Q: What does r²SCAN give for amorphous Se84Ge11Te5 (remark: a learned potential made the glass)?
A: The static relative permittivity εr is 8.77.

Q: What does r²SCAN give for amorphous Sn68Al22Zn10 oxide (remark: a learned potential made the glass)?
A: The static relative permittivity εr is 13.3.

Task: estimate the r²SCAN result for amorphous In2O3-SnO2-WO3 (37 mol% In2O3 and 23.3 mol% WO3, balance SnO2) (remark: a learned potential made the glass).
Answer: static relative permittivity εr 15.9

Q: What does r²SCAN give for amorphous Nb2O5-GeO2-TiO2 (26.2 mol% GeO2 and 20 mol% TiO2, balance Nb2O5) (remark: a learned potential made the glass)?
A: The static relative permittivity εr is 20.8.

Task: estimate the r²SCAN result for amorphous Nb2O5-Al2O3-TiO2 (19.8 mol% Al2O3 and 11.3 mol% TiO2, balance Nb2O5) (remark: a learned potential made the glass).
Answer: static relative permittivity εr 20.3

Task: estimate the r²SCAN result for amorphous In72Hf28 oxide (remark: a learned potential made the glass).
Answer: static relative permittivity εr 18.3

Task: estimate the r²SCAN result for amorphous Si92H8 at 2.230 g/cm³ (remark: a learned potential made the glass).
Answer: static relative permittivity εr 15.1

Task: estimate the r²SCAN result for amorphous Si59B41 oxynitride with 11% N (remark: a learned potential made the glass).
Answer: static relative permittivity εr 3.92

Q: What does r²SCAN give for amorphous B0.58Si0.24Y0.18OxNy (N/(N+O) = 0.43) (remark: a learned potential made the glass)?
A: The static relative permittivity εr is 7.70.

Task: estimate the r²SCAN result for amorphous Hf0.87Al0.13OxNy (N/(N+O) = 0.35) (remark: a learned potential made the glass).
Answer: static relative permittivity εr 21.7

Q: What does r²SCAN give for amorphous Hf50Mg50 oxide (remark: a learned potential made the glass)?
A: The static relative permittivity εr is 15.9.

Q: What does r²SCAN give for amorphous La2O3-BaO (40.8 mol% La2O3, balance BaO) (remark: a learned potential made the glass)?
A: The static relative permittivity εr is 20.5.

Task: estimate the r²SCAN result for amorphous Al2O3-SiO2-Y2O3 (45.4 mol% Al2O3 and 8.5 mol% Y2O3, balance SiO2) (remark: a learned potential made the glass).
Answer: static relative permittivity εr 7.71

Q: What does r²SCAN give for amorphous Sc2O3/Y2O3-doped ZrO2 (18 mol% Sc2O3 and 6.2 mol% Y2O3) (remark: a learned potential made the glass)?
A: The static relative permittivity εr is 21.1.

Q: What does r²SCAN give for amorphous SiOxNy (N/(N+O) = 0.23) (remark: a learned potential made the glass)?
A: The static relative permittivity εr is 4.55.

Q: What does r²SCAN give for amorphous In2O3-GeO2-SnO2-SiO2 (30.8 mol% GeO2, 18.2 mol% SnO2 and 11.2 mol% SiO2, balance In2O3) (remark: a learned potential made the glass)?
A: The static relative permittivity εr is 12.4.

Task: estimate the r²SCAN result for amorphous ZrO2-TiO2-HfO2-Y2O3 (29.2 mol% TiO2, 23.8 mol% HfO2 and 8.1 mol% Y2O3, balance ZrO2) (remark: a learned potential made the glass).
Answer: static relative permittivity εr 22.5

Q: What does r²SCAN give for amorphous ZnO/GeO2-doped TeO2 (18 mol% ZnO and 5 mol% GeO2) (remark: a learned potential made the glass)?
A: The static relative permittivity εr is 19.3.

Task: estimate the r²SCAN result for amorphous ZnO-HfO2-In2O3 (26.2 mol% HfO2 and 4.7 mol% In2O3, balance ZnO) (remark: a learned potential made the glass).
Answer: static relative permittivity εr 16.3

Q: What does r²SCAN give for amorphous Hf86Si8Al6 oxynitride with 22% N (remark: a learned potential made the glass)?
A: The static relative permittivity εr is 20.0.

Task: estimate the r²SCAN result for amorphous B2O3-SiO2-ZrO2 (27.3 mol% ZrO2 and 24.2 mol% B2O3, balance SiO2) (remark: a learned potential made the glass).
Answer: static relative permittivity εr 6.29

Q: What does r²SCAN give for amorphous Ga41In32Zn27 oxide (remark: a learned potential made the glass)?
A: The static relative permittivity εr is 13.0.

Q: What does r²SCAN give for amorphous Zr81Hf14Si5 oxynitride with 35% N (remark: a learned potential made the glass)?
A: The static relative permittivity εr is 25.7.

Task: estimate the r²SCAN result for amorphous SiO2-ZrO2-Al2O3 (26.5 mol% ZrO2 and 5.8 mol% Al2O3, balance SiO2) (remark: a learned potential made the glass).
Answer: static relative permittivity εr 6.66